Simulation summary

Calculations on AuSbS2 (space group P-1) with DFT-HSE06 yield a computed direct gap E_g^dir of 1.89 eV, a computed band gap with SOC of 1.70 eV and a computed min. direct gap (incl. SOC) of 1.85 eV. Calculations on Mg3ReH7 (space group P63/mmc) with DFT-r2SCAN yield a bulk modulus of 68 GPa. Calculations on La2RhSi (space group P21/m) with DFT-r2SCAN yield an average net Bader charge per La atom of 1.23 e, an average net Bader charge per Rh atom of -1.42 e and an average net Bader charge per Si atom of -1.03 e. Calculations on NpRu2Si2 (space group I4/mmm) with DFT-r2SCAN yield a density of states at the Fermi energy of 0.50 per eV per atom.